O5Ta2 (Pmmn, no. 59), (010) slab, 13.0 Å film / DFT (PBE) (remark: doubtful: it includes the strain energy of another functional's geometry) / surface energy 0.62 J/m²
CoCu (P-6m2), (11-20) surface, 7.5 Å film / DFT (PBEsol) (remark: doubtful: it includes the strain energy of another functional's geometry) / surface energy 2.65 J/m²
Ba2P (R-3m, no. 166), (10-11) slab, 15.6 Å film / MS2 (remark: doubtful: it includes the strain energy of another functional's geometry) / surface energy 0.40 J/m²
Ga2Al3As4Sb (R3m), (11-20) surface, 6.2 Å film / PBE+D3(BJ) (remark: doubtful: it includes the strain energy of another functional's geometry) / surface energy 0.85 J/m²
PdTe2 (P-3m1, no. 164), (11-20) slab, 6.1 Å film / DFT (PBEsol) / surface energy 0.70 J/m²
Bi2O3 (R-3c, no. 167), (0001) slab, 6.9 Å film / DFT (PBEsol) / surface energy 0.47 J/m²
delafossite CuInO2, (11-20) slab, 6.7 Å film / LDA+U (remark: doubtful: it includes the strain energy of another functional's geometry) / surface energy 1.15 J/m²
ordered Hf0.5Ti0.5O2 (P2_1, no. 4), (100) slab, 14.6 Å film / DFT (PBEsol) / surface energy 1.45 J/m²
B2 AgMg (Pm-3m, no. 221), (110) slab, 9.3 Å film / PBEsol+D3 (remark: doubtful: it includes the strain energy of another functional's geometry) / surface energy 1.38 J/m²
Fe3Ge (Pm-3m), (111) surface, 8.3 Å film / DFT (PBE) (remark: doubtful: it includes the strain energy of another functional's geometry) / surface energy 1.47 J/m²
bct Sn (I4/mmm, no. 139), (100) slab, 6.0 Å film / DFT (PBE) (remark: doubtful: it includes the strain energy of another functional's geometry) / surface energy 0.38 J/m² [measured: Sn (I41/amd): mean surface energy 0.68 J/m² (solid at melting point)]
InAlN2 (I-42d), (110) surface, 5.0 Å film / SevenNet-0+D3(BJ) (machine-learned potential) / surface energy 2.00 J/m²
CdCl2 (Pnnm), (001) surface, 5.8 Å film / DFT (LDA) (remark: doubtful: it includes the strain energy of another functional's geometry) / surface energy 0.48 J/m²
B1 PbSe, (110) slab, 10.8 Å film / PET-MAD-S 1.6 (machine-learned potential) / surface energy 0.48 J/m²
TiW (Cmmm), (010) surface, 4.5 Å film / DFT (PBEsol) / surface energy 2.72 J/m²
Ba2O4Sn (I4/mmm, no. 139), (001) slab, 13.4 Å film / WC / surface energy 0.63 J/m²